Computed values

crystal; symmetry; system; theory; surface energy [J/m2]
Al6Ga2Co(010) surface; #71; slab thickness = 11.9 Å; MACE-MPA-0 (machine-learned potential); 1.1